1. hexagonal La10Bi3Sb3 (space group P-62m, no. 189): r2SCAN+rVV10 plasma frequency 2.17 eV, rms Fermi velocity 3.19 ×10⁵ m/s, resistivity times mean free path 39.0 ×10⁻¹⁶ Ω m², lowest plasma frequency 1.73 eV, highest plasma frequency 2.85 eV, resistivity times mean free path along best axis 25.5 ×10⁻¹⁶ Ω m²
2. tetragonal Hf2MnRu (space group P4/mmm, no. 123): DFT-r2SCAN plasma frequency 3.23 eV, rms Fermi velocity 3.35 ×10⁵ m/s, resistivity times mean free path 17.4 ×10⁻¹⁶ Ω m², lowest plasma frequency 2.75 eV, highest plasma frequency 4.03 eV, resistivity times mean free path along best axis 12.0 ×10⁻¹⁶ Ω m²
3. tetragonal TaNiIrZn (space group I-4m2, no. 119): DFT-r2SCAN plasma frequency 1.60 eV, rms Fermi velocity 3.20 ×10⁵ m/s, resistivity times mean free path 78.6 ×10⁻¹⁶ Ω m², lowest plasma frequency 1.38 eV, highest plasma frequency 1.70 eV, resistivity times mean free path along best axis 73.4 ×10⁻¹⁶ Ω m²
4. cubic Ti3In (space group Pm-3m, no. 221): DFT-r2SCAN plasma frequency 3.03 eV, rms Fermi velocity 3.35 ×10⁵ m/s, resistivity times mean free path 19.0 ×10⁻¹⁶ Ω m², spin polarisation of current 22 %
5. tetragonal CaCuZn6 (space group P4/mmm, no. 123): DFT-r2SCAN plasma frequency 6.88 eV, rms Fermi velocity 8.91 ×10⁵ m/s, resistivity times mean free path 9.76 ×10⁻¹⁶ Ω m², lowest plasma frequency 5.97 eV, highest plasma frequency 7.29 eV, resistivity times mean free path along best axis 8.60 ×10⁻¹⁶ Ω m²
6. monoclinic TaPt8Al2 (space group C2/m, no. 12): DFT-r2SCAN plasma frequency 3.05 eV, rms Fermi velocity 3.05 ×10⁵ m/s, resistivity times mean free path 18.2 ×10⁻¹⁶ Ω m², lowest plasma frequency 2.51 eV, highest plasma frequency 3.39 eV, resistivity times mean free path along best axis 15.4 ×10⁻¹⁶ Ω m²
7. monoclinic Er2FeSi2 (space group C2/m, no. 12): DFT-r2SCAN plasma frequency 1.12 eV, rms Fermi velocity 1.67 ×10⁵ m/s, resistivity times mean free path 71.4 ×10⁻¹⁶ Ω m², lowest plasma frequency 1.02 eV, highest plasma frequency 1.19 eV, resistivity times mean free path along best axis 61.4 ×10⁻¹⁶ Ω m²
8. Ta2RuTe4 (space group P-1): r2SCAN+rVV10 plasma frequency 1.57 eV, rms Fermi velocity 2.43 ×10⁵ m/s, resistivity times mean free path 54.1 ×10⁻¹⁶ Ω m², lowest plasma frequency 1.29 eV, highest plasma frequency 1.80 eV, resistivity times mean free path along best axis 47.3 ×10⁻¹⁶ Ω m²